[r2SCAN] YbNi₄As₂(001) slab (P4₂/mnm), d_slab = 3.7 Å: nearest-neighbor distance averaged over all atoms = 2.342 Å, slab thickness between the outermost nuclei = 2.423 Å, minimum nearest-neighbour distance = 2.264 Å
[PBEsol] Ba₂H₃I(11-20) slab (P-3m1), d_slab = 8.9 Å: calculated min. direct gap = 2.527 eV
[HSE06] CaMg₆Cu₆ (P6/mmm), neutral Ca-on-Mg antisite defect (14-fold site), 39-atom host supercell, chemical potentials taken from the elemental phases (remark: doubtful: it includes the strain energy of another functional's geometry): formation energy E_f = 0.50 eV
[PBEsol] Ta₂Al(101) slab (I4/mcm), d_slab = 5.9 Å: mean density of states in a window of roughly ±0.2 eV centred on E_F = 0.884 states/eV per atom
[HSE06] Cs₂PdSb₂(010) slab (Cmcm), d_slab = 7.5 Å: surface formation energy = 0.14 J/m²
[AM05] In₅GaAs₂Sb₄ (Cm), In-site Sn (site 2 of 5), site fraction 1/15 (remark: doubtful: it includes the strain energy of another functional's geometry): substitution energy E_sub = 0.56 eV
[PBEsol] PrCu₂Ge₂ (I4/mmm): mean density of states in a window of roughly ±0.4 eV centred on E_F = 1.510 states/eV per atom, spin polarisation near the Fermi level = 81.00 %, largest local magnetic moment (spin contribution) = 1.992 μB; vs experimental value: ordered moment 2.53 μB (for Pr)
[HSE06] La₅Ge₂Te (Fmmm), neutral missing Ge atom, 32-atom simulation cell: mean density of states in a window of roughly ±0.4 eV centred on E_F = 0.931 states/eV per atom
[PBEsol] NbMo₃ (R-3m) (remark: without LO-TO splitting): top zone-centre optical mode = 272 cm⁻¹
[PBEsol] KNaZnO2 (C2/c): calculated band gap = 1.83 eV
[r2SCAN] platinum silicide, thin (110)-oriented layer, approximately 8 Å thick, with Ge on the outermost Si sites: mean density of states in a window of roughly ±0.2 eV centred on E_F = 0.422 states/eV per atom
[HSE06] HfZrCoAs, thin (100)-oriented layer, thickness: approx. 10 Å, indexing: ordered cell, substitution: Bi for outermost As: calculated band gap = 0.00 eV
[HSE06] LaSc₂BiO₆ (Pmm2), neutral missing O atom (next to 2 Bi and 2 Sc), 30-atom simulation cell: mean radial shift ⟨Δr⟩ of the defect's first neighbours (negative if inward) = -0.057 Å, maximum atomic displacement in the host lattice = 0.517 Å
[optPBE-vdW] Hf₂CuAs₄ (P-4m2), neutral missing Cu atom, 28-atom simulation cell: mean density of states in a window of roughly ±0.4 eV centred on E_F = 0.246 states/eV per atom
[LDA] MnAl2 (Cmcm): net μ_spin per cell = 24.75 μB, largest local magnetic moment (spin contribution) = 2.376 μB
[r2SCAN] Ti₃Mo₃Al₂(10-10) slab (R32), d_slab = 6.1 Å: surface formation energy = 2.37 J/m²
[HSE06] Pt₂AgSe₄ (I4₁/amd), Pt-site Sb, site fraction 1/8: substitution energy E_sub = 1.04 eV
[HSE06] LaMn₂Al₂C (P4/mmm), neutral Al-on-Mn antisite defect, 24-atom host supercell, chemical potentials taken from the elemental phases (remark: doubtful: it includes the strain energy of another functional's geometry): formation energy E_f = 0.64 eV
[HSE12s] BaCuAs (P63/mmc), neutral Ba vacancy, 24-atom cell (remark: doubtful): mean density of states in a window of roughly ±0.4 eV centred on E_F = 0.283 states/eV per atom
[mTASK] β-strontium orthosilicate: calculated widest DOS gap near the Fermi level E_F = 7.896 eV, calculated ε(lowest unoccupied) − ε(highest occupied) = 7.896 eV
[HSE06] Au8Al (I4/mmm), (101) surface, 3.6 Å film: calculated band gap = 0.00 eV
[r2SCAN+SOC] Sr2Au4Al3Ge (P-4m2), neutral Al-on-Ge antisite, 40-atom cell, from the pure elements (remark: doubtful: it includes the strain energy of another functional's geometry): formation energy E_f = -0.72 eV
[r2SCAN] Sc3Te4 (Cmmm), V substituting for Sc (site 1 of 2), 1 in 12: substitution energy E_sub = 1.95 eV
[PBEsol] Ti₂NbRu₃ (P4/mmm): lowest zone-centre optic mode frequency (negative when imaginary) = 105.8 cm⁻¹